compound; space group; case; functional; result; experimental value
SnGeSi4; No. 119; -1.5% (001) biaxial strain; r2SCAN meta-GGA; V/N 22 Å3/atom; -
ε-InSe; -; -; r2SCAN+D3(BJ); E_form -0.7 eV/atom; InSe (rhombohedral, R3m): formation enthalpy = -118 kJ/mol (298 K)